{"compound": "ZrSi₂N₄", "space_group": "#11", "method": "PBEsol", "average nearest-neighbor distance at the 4-coordinate Zr site [Å]": 2.054}
{"compound": "ZrGe2SiO8", "space_group": "C2", "method": "PBEsol", "average nearest-neighbor distance at the 4-coordinate Zr site [Å]": 1.957}
{"compound": "ZrSiO₄", "space_group": "#3", "method": "r2SCAN", "average nearest-neighbor distance at the 4-coordinate Zr site [Å]": 1.982}
{"compound": "ZrGeSi₂O₈", "space_group": "#5", "method": "r2SCAN", "average nearest-neighbor distance at the 4-coordinate Zr site [Å]": 1.959}
{"compound": "ZrPbSi₂Ge₄", "space_group": "#6", "method": "PBE", "average nearest-neighbor distance at the 4-coordinate Zr site [Å]": 2.720}
{"compound": "ZrSiN₂O", "space_group": "#8", "method": "PBE", "average nearest-neighbor distance at the 4-coordinate Zr site [Å]": 2.075}
{"compound": "SnZrSiO₆", "space_group": "#3", "method": "PBE", "average nearest-neighbor distance at the 4-coordinate Zr site [Å]": 1.958}
{"compound": "Zr2Si3O10", "space_group": "C2", "method": "r2SCAN", "average nearest-neighbor distance at the 4-coordinate Zr site [Å]": 1.959}